Calculated properties

formula & space group & system & method & remark & result \\
\hline
trigonal ReSSe & P3m1, no. 156 & - & PBE+D3(BJ) & - & volumetric mass density 9.232 g/cm^3; mean nearest-neighbour distance 2.451 Å; unit-cell edge length a 3.148 Å; c 24.92 Å; ⟨d⟩ from the Re site to its 6 NNs 2.470 Å \\
tetragonal carbon dioxide & P42/mnm, no. 136 & - & PW91 & - & E_f 0.07 eV atom⁻¹ \\
monoclinic K2B4MnO9 & C2, no. 5 & - & PBE+U & - & maximum site-projected spin moment 3.170 Bohr magnetons \\
Sc4O3Se3 & P2/m & - & SevenNet-0 (machine-learned potential) & - & mean atomic volume 19.4 Å^3/atom \\
monoclinic ordered Mg0.5Zn0.5O & Cm, no. 8 & - & TPSS & doubtful & hole effective mass (harmonic mean over directions) 0.866 m₀ \\
tetragonal PbTiO3 & P4mm & +1.5% uniaxial strain along [110] & PBEsol0 & - & calculated energy gap 3.88 eV \\
tetragonal NiCoFe2 & P4/mmm, no. 123 & - & MACE-MPA-0 (machine-learned potential) & - & mean atomic volume 11.5 Å^3/atom \\
Ge2As2Te5 & P-3m1 & +0.5% uniaxial strain along [11-20] & rev-vdW-DF2 & - & mean atomic volume 27.7 Å^3/atom \\
cubic strontium molybdate(IV) & - & - & GGA-PBE & - & electronic DOS in a window of about ±0.2 eV centered on the Fermi energy 0.374 states/eV per atom \\
tetragonal PbSnBa2O6 & P4/mmm, no. 123 & (100) in-plane biaxial strain of -3% & GGA-PBE & doubtful & electronic DOS in a window of about ±0.2 eV centered on the Fermi energy 0.017 states/eV per atom \\
monoclinic NbTiSi4 & P21/m, no. 11 & - & r²SCAN & - & ⟨d⟩ from the Nb site to its 10 NNs 2.692 Å \\
SnWO5 & Pm & -1.5% biaxial strain in the (001) plane & HSE06@PBE & - & calculated energy gap 2.30 eV \\
orthorhombic Nb2NiS5 & Cmcm, no. 63 & (010) in-plane biaxial strain of -0.75% & PBE+D3(BJ) & - & electronic DOS in a window of about ±0.4 eV centered on the Fermi energy 0.287 states/eV per atom; strain energy per atom 1.162 meV atom⁻¹; direction-averaged in-plane stress σip (positive for tension) -1.157 GPa \\
SbVF8 & C2/m & - & PBE+D3(BJ) & - & maximum site-projected spin moment 0.989 Bohr magnetons \\
hexagonal ordered Ta0.5Nb0.5Co2 & P-6m2, no. 187 & (0001) in-plane biaxial strain of +2.4% & GGA-PBEsol & doubtful & maximum site-projected spin moment 1.157 Bohr magnetons \\
tetragonal TaTiN2 & P4/mmm, no. 123 & - & AM05 & - & electronic DOS in a window of about ±0.2 eV centered on the Fermi energy 0.440 states/eV per atom \\